1. monoclinic HfW<sub>2</sub>N<sub>3</sub> in P2/m, monoclinic, at 10 GPa: DFT (PBE) a-axis lattice constant 5.244 Å, b-axis lattice constant 2.952 Å, lattice parameter c 8.077 Å, density ρ 15.63 g cm⁻³, average distance from each atom to its closest neighbor 2.156 Å, smallest first-neighbour distance of hafnium 2.181 Å
2. trigonal Hf<sub>3</sub>SnSe<sub>8</sub> in P-3m1, trigonal, +0.8% biaxial strain in the (0001) plane: PBE+D3(BJ) a-axis lattice constant 7.596 Å, lattice parameter c 6.027 Å, density ρ 7.090 g cm⁻³, average distance from each atom to its closest neighbor 2.685 Å, smallest first-neighbour distance of selenium 2.678 Å, maximum first-shell bond length around selenium 2.740 Å
3. orthorhombic HfTa<sub>3</sub>Si<sub>4</sub> in Pmm2, orthorhombic: DFT (PBE) a-axis lattice constant 3.346 Å, b-axis lattice constant 8.027 Å, lattice parameter c 4.931 Å, density ρ 10.45 g cm⁻³, average distance from each atom to its closest neighbor 2.675 Å, smallest first-neighbour distance of hafnium 2.730 Å
4. trigonal ScCrWO<sub>6</sub> in P321, trigonal: PBE+U a-axis lattice constant 8.788 Å, lattice parameter c 4.638 Å